Formula & Space group & Case & Functional & Remark & Volume [Å³/atom] \\
\hline
Hf$_{4}$Ta$_{4}$TeSe$_{3}$ & No. 107 & - & rVV10 & - & 21.7 \\
cobalt molybdenum selenide CoMoSe$_{4}$ & No. 13 & - & r²SCAN & - & 18.6 \\
Ti-V-Fe-Co compound TiVFeCo & No. 216 & biaxially strained by -1.6% in the (001) plane & r²SCAN & - & 12.4 \\
Fe-Co-Ni compound FeCo$_{3}$Ni$_{3}$ & No. 160 & - & SevenNet-0 (machine-learned potential) & - & 10.5 \\
zirconium tantalum germanide Zr$_{3}$TaGe$_{2}$ & No. 164 & - & SG4 & - & 18.4 \\
V7Cr6 & R-3m & - & MACE-MPA-0 (machine-learned potential) & - & 12.8 \\
Ba-Pt-Fe-Zn compound Ba$_{2}$PtFeZn$_{6}$ & No. 225 & under 4 GPa pressure & GGA-PBEsol & - & 20.7 \\
1T-HfS2 & P-3m1 & +2% uniaxial strain along [0001] & r2SCAN+D3(BJ) & - & 22.6 \\
Ta-Co compound Ta$_{3}$Co$_{5}$ & No. 65 & - & PET-OMat-S (machine-learned potential) & - & 13.2 \\
Cd2SSe & Pmmn & - & GGA-PBEsol & - & 21.1 \\
AgCu3Sn3 & I4mm & - & HSE12s & - & 19.1 \\
ordered W$_{0.125}$Mo$_{0.875}$ & No. 225 & - & HSE12s & - & 15.6 \\
barium magnesium mercury arsenide Ba$_{2}$MgHgAs$_{4}$ & No. 119 & - & PET-MAD-S 1.6 (machine-learned potential) & - & 27.0 \\
C$_{6}$H$_{4}$ClNO & No. 4 & biaxially strained by +2% in the (100) plane & r2SCAN+D4 & - & 12.0 \\
ordered MgS$_{0.5}$Te$_{0.5}$ & No. 115 & - & HSE & - & 27.7 \\
gold aluminum sulfide AuAlS$_{2}$ & No. 122 & - & r²SCAN & - & 21.0 \\
Zn$_{4}$SSePo$_{2}$ & No. 121 & [110] axis strained uniaxially by +2% & r²SCAN & - & 26.2 \\
Pb$_{4}$HgSeTe$_{4}$ & No. 139 & - & GGA-PBEsol & - & 31.7 \\
tantalum indium sulfide Ta$_{3}$In$_{2}$S$_{6}$ & No. 155 & - & HSE & doubtful: it relaxed to a cell whose proportions differ from the given one's by over 8% & 22.8 \\
Fe-Ru compound FeRu$_{2}$ & No. 139 & - & PET-OMat-S (machine-learned potential) & - & 12.7 \\
scandium titanium bismuth antimonide Sc$_{2}$Ti$_{2}$BiSb & No. 107 & - & MACE-MPA-0 (machine-learned potential) & - & 21.5 \\
Ni2Cu4Al & R3m & - & EAM (force field) & - & 12.1 \\
AgBC4N4 & P-43m & -1.6% uniaxial strain along [001] & MACE-MPA-0 (machine-learned potential) & - & 18.5 \\
barium manganese osmium oxide BaMnOsO$_{6}$ & No. 163 & - & r²SCAN & doubtful & 14.4 \\